Calculated properties

an extra Y atom in hydrogenated amorphous silicon nitride (SiN:H) with 20% H, Fermi level at mid-gap
functional: DFT-r2SCAN
remark: not checked against measurements; the glass is a bond-switching model
lowest-energy charge state: 1 e

SiHCl2 adsorbed on Si-terminated tetragonal WSi2(112)
functional: r2SCAN+rVV10//rev-vdW-DF2
remark: the same calculation in rev-vdW-DF2 missed its lab check; some starts fell apart, so it may be short-lived
formation energy relative to HCl(g), SiH4(g) and H2(g): -2.79 eV

an O vacancy holding one H in amorphous In-Ga oxide (In:Ga = 1:2), Fermi level at the conduction band minimum, against ½O2 and ½H2
functional: HSE06 (relaxed in HSE06)
remark: a learned potential made the glass; not checked against measurements
standard deviation of the site-dependent formation energy for the charge state q = +1: 0.36 eV

O-terminated TiN(111) (1 ML of O on the sites of the next N layer, with H on one third of the O atoms), surface Ti atom (bonded to 3 O, and to 2 O of the adsorbate; 0.8 Å above the adsorbate-free surface's top heavy atom) beside reacted O3 (split into O (on Ti) and O2 (on Ti)), surface coverage 1.08 nm⁻²
functional: r2SCAN+rVV10
remark: an idealized termination; other products may be lower
distance from Ti to its nearest bonded O neighbour: 1.87 angstrom
longest Ti–O bond length: 2.14 angstrom
length of the shortest titanium–oxygen bond to the adsorbate: 1.81 angstrom
longest Ti–O(ads) bond length: 1.84 angstrom

acetic acid adsorbed on bare In0.5Ga0.5As(110), coverage 0.69 per nm², intact
functional: rev-vdW-DF2//r2SCAN+rVV10
remark: the same calculation in r2SCAN+rVV10 missed its lab check; the alloy is an ordered stand-in
adsorption energy, defined as E(adsorbate/surface) − E(surface) − E(free adsorbate): -0.83 eV

amorphous In-Ga mixed oxide with a molar In-to-Ga ratio of 1:1, In atom (neighbours O at 2.05, 2.14, 2.16, 2.19, 2.22 and 2.24 Å; nearest metal Ga at 2.91 Å; 3.42 Å from the defect) at an O vacancy (charge +2; the missing O was bonded to 1 In and 2 Ga; nearest metals Ga at 1.8 Å, In at 2.3 Å, Ga at 2.7 Å, Ga at 2.8 Å and In at 3.2 Å)
functional: HSE06 ΔSCF on r2SCAN geometries
remark: not checked against measurements; a learned potential made the glass; includes a lasting rearrangement of the glass; without the cell's charged background, about 0.2 eV higher per unit of positive charge
In 3d core-level shift (CLS) from the mean In binding energy in the pristine film: -0.67 eV

SiIN(CH3)2* dissociation to SiN(CH3)2* + I* over the hexagonal MoSi2(10-11) surface with Si termination
functional: harmonic transition-state theory on RPBE//rev-vdW-DF2
remark: the surface itself rearranges; the saddle has no imaginary mode on a rigid slab
log10 of the reverse reaction rate per site in s⁻¹ at unit coverages and 300 °C: 3.4

reaction AlH(N(CH3)2)2* → Al(N(CH3)2)2* + H* on Al/Co-terminated CoAl(110)
functional: harmonic transition-state theory on optB88-vdW//rev-vdW-DF2
remark: the same calculation in rev-vdW-DF2 missed its lab check on barriers
log10 of the forward rate coefficient in s⁻¹ at 200 °C: 12.9
log10 of the forward rate coefficient in s⁻¹ at 300 °C: 13.1
log10 of the forward rate coefficient in s⁻¹ at 400 °C: 13.1
log10 of the reverse reaction rate per site in s⁻¹ at unit coverages and 300 °C: 12.8
reactive sticking coefficient at 300 °C (log10): 0.0

copper in Fm-3m, [111] compression with full transverse and shear relaxation
functional: DFT-r2SCAN
transverse strain along [1-10] at 12% compressive strain: 5.5 %

Ruddlesden-Popper Sr2TiO4, (001) film clamped to the lattice of SrRuO3, space group I4/mmm, the ideal Ruddlesden-Popper cell's axes a ≤ b
functional: PBEsol on r2SCAN+rVV10 geometries
remark: not checked against measurements
avg. O Born effective charge (BEC, aa component): -2.92 e
bb component of the Born effective charge tensor averaged over O sites: -2.92 e
mean cc component of the Born effective charge tensor of O: -2.67 e

amorphous In-Ga-Zn-O (In:Ga:Zn = 1:2:1), In atom (neighbours O at 2.10, 2.11, 2.14, 2.19 and 2.21 Å; nearest metal Ga at 3.02 Å; 6.35 Å from the defect) at interstitial H (charge 0; as H on metal; nearest metals Zn at 1.7 Å, Zn at 2.6 Å, Ga at 2.9 Å, Ga at 3.2 Å and Zn at 3.3 Å)
functional: LAK on r2SCAN geometries
remark: a learned potential made the glass; the structure isn't a minimum in HSE06; the isotropic part lacks core polarization; this form is never the stable one in HSE06
¹¹⁵In Fermi contact hyperfine coupling: 14.5 MHz
smallest-magnitude principal value of the ¹¹⁵In hyperfine tensor: 13.4 MHz
principal ¹¹⁵In hyperfine coupling constant of intermediate magnitude: 13.7 MHz
¹¹⁵In A-tensor principal value (largest by absolute value): 16.5 MHz

CoH(PF3)4(a) + H(a) → Co(PF3)4(a) + H2(a) on CoSi2(111) (Si-terminated)
functional: harmonic transition-state theory on optB88-vdW//rev-vdW-DF2
remark: the same calculation in rev-vdW-DF2 missed its lab check on barriers; the surface itself rearranges; probably too high; only an estimate, as no saddle converged
log10 of the reverse reaction rate per site in s⁻¹ at unit coverages and 300 °C: 7.1